Computed values

a shorted capacitor of wurtzite Al0.67Sc0.33N (0001) between Mo(110) electrodes, 8 cation planes thick, ordered alloy with zigzag chains of the rarer cation, bcc Mo strained to fit the film, single domain, with Mg in place of all the outermost cations at its top interface, polarized away from the top interface, planes counted from the interface that the polarization points away from
functional: r2SCAN+rVV10
remark: not checked against measurements
average Bader charge of the cations in cation plane 7: 2.24 e
average Bader charge of the cations in cation plane 8: 2.06 e

rock-salt SrO with 8 Ba for Sr in 16 formula units, one quasi-random cell, stress-free, space group P1, pseudocubic axes a ≤ b ≤ c
functional: LDA
remark: not checked against measurements
a: 5.261 Å
b lattice parameter: 5.262 Å
cell parameter along the c axis: 5.262 Å
V/f.u.: 36.42 Å^3
maximum lattice angle deviation from 90°: 0.2 deg

antipolar orthorhombic (Pbca) Hf0.5Zr0.5O2 with Sn on 6.25% of the cation sites, clamped to the polar phase's (001) plane at -2% biaxial strain, in its own lowest orientation, one quasi-random Hf15Zr15Sn2O64 cell
functional: r2SCAN+rVV10
mean Bader charge on Sn atoms: 2.60 e
mean Bader charge on Hf atoms: 2.73 e
mean Bader charge on Zr atoms: 2.69 e
mean Bader charge on O atoms: -1.35 e

amorphous In-Ga oxide (In:Ga = 1:1), O atom (bonded to 2 In and 2 Ga; to 1 In and 2 Ga without the defect; 2.59 Å from the defect) at interstitial H (charge -1; as H on metal; nearest metals Ga at 1.6 Å, In at 2.0 Å, Ga at 2.7 Å, In at 2.7 Å and Ga at 3.3 Å)
functional: LAK on r2SCAN geometries
remark: such values missed their lab check; a learned potential made the glass; usually not the lowest form at this charge
C_Q(¹⁷O): -1.93 MHz